1. Mn3Co4Ru2Bi3 in Imm2: DFT (r2SCAN) mean distance from Co to its 8 nearest neighbours 2.682 Å
2. La2CoNi5Cu4 in Cmmm: DFT (r2SCAN) mean distance from Co to its 8 nearest neighbours 2.496 Å